Simulation summary

According to PBEsol+DMFT, RhCoNi2Ag2 in P1 has a largest persistent d-electron local moment in the paramagnet of 1.537 μB, a largest instantaneous d-shell moment m_inst of 1.852 μB and a mass enhancement m*/m of 3.812.
At the PBEsol+DMFT level, a (001) slab of Ni4ZnO5 (thickness ≈ 7 Å, indexed as {110} in the underlying cubic cell, Fe substituted for the outermost Ni) shows a largest persistent d-electron local moment in the paramagnet of 3.838 μB and a largest instantaneous d-shell moment m_inst of 3.860 μB.
At the PBEsol+DMFT level, a (0001) slab of Sc3Rh2 (ca. 11 Å thick) shows a largest persistent d-electron local moment in the paramagnet of 0.000 μB, a largest instantaneous d-shell moment m_inst of 1.169 μB and a mass enhancement m*/m of 1.007.
At the PBEsol+DMFT level, a Ge_{Al} center (next to 6 Al, 4 Co, 3 Ir and 1 Ni) in IrCo2NiAl4 in R-3m (1 of 16 replaced) shows a largest persistent d-electron local moment in the paramagnet of 0.370 μB and a largest instantaneous d-shell moment m_inst of 1.357 μB.
According to PBEsol+DMFT, the (11-20) MoZnInF6 surface in P312 (11.0 Å thick) has a largest persistent d-electron local moment in the paramagnet of 2.875 μB and a largest instantaneous d-shell moment m_inst of 2.967 μB.
At the PBEsol+DMFT level, the (110) CrIr5 surface in Amm2 (3.4 Å thick) shows a largest persistent d-electron local moment in the paramagnet of 2.161 μB and a largest instantaneous d-shell moment m_inst of 2.876 μB.
According to PBEsol+DMFT, Mo substituting for Ge in Ge in P-3m1 (1 in 36) has a largest persistent d-electron local moment in the paramagnet of 2.005 μB and a largest instantaneous d-shell moment m_inst of 2.515 μB.
At the PBEsol+DMFT level, a neutral Ti_{Cr} center in Ti4CrCN4 in R-3m (40 atoms per supercell) shows a largest persistent d-electron local moment in the paramagnet of 1.734 μB and a largest instantaneous d-shell moment m_inst of 2.348 μB.
At the PBEsol+DMFT level, a Sn_{Nb} center (site 1 of 2) in Ta3Nb2V2N7 in P3m1 (doped with 12.5% tin) shows a largest persistent d-electron local moment in the paramagnet of 0.081 μB and a largest instantaneous d-shell moment m_inst of 1.694 μB.
At the PBEsol+DMFT level, Hf4Mn2FeCo5 in C2/m shows a largest persistent d-electron local moment in the paramagnet of 1.517 μB, a largest instantaneous d-shell moment m_inst of 2.437 μB and a mass enhancement m*/m of 2.080.
At the PBEsol+DMFT level, the (10-10) MnAl5 surface in P-62m (8.1 Å thick) shows a largest persistent d-electron local moment in the paramagnet of 0.874 μB, a largest instantaneous d-shell moment m_inst of 2.243 μB and a mass enhancement m*/m of 1.558.
According to PBEsol+DMFT, a (101) slab of Sr3Co2O4Cl2 (ca. 8 Å thick) has a largest persistent d-electron local moment in the paramagnet of 2.862 μB and a largest instantaneous d-shell moment m_inst of 2.898 μB.
According to PBEsol+DMFT, Hf4Mn3Ir in Pmmm has a largest persistent d-electron local moment in the paramagnet of 0.540 μB, a largest instantaneous d-shell moment m_inst of 1.925 μB and a mass enhancement m*/m of 1.446.
At the PBEsol+DMFT level, DyY2PdIn5 in Amm2 shows a largest persistent d-electron local moment in the paramagnet of 0.000 μB, a largest instantaneous d-shell moment m_inst of 0.740 μB and a mass enhancement m*/m of 1.001.
At the PBEsol+DMFT level, Br substituting for F (2-fold site) in FeAg3F7 in Cmmm (14.3% Br) (remark: not the ground state) shows a largest persistent d-electron local moment in the paramagnet of 4.764 μB and a largest instantaneous d-shell moment m_inst of 4.786 μB.
At the PBEsol+DMFT level, Hf2TiSnZn2N2 in Amm2 shows a largest persistent d-electron local moment in the paramagnet of 0.139 μB, a largest instantaneous d-shell moment m_inst of 1.510 μB and a mass enhancement m*/m of 1.077.